AlV2C [P6_3/mmc], substitutional Re on the Al site (Re_Al)
functional: DFT-r2SCAN
μ(Re): 0 μ_B
defect relaxation volume: 0.0 Å3
shortest Re-V interatomic distance: 2.71 Å
shortest Re-Al interatomic distance: 2.83 Å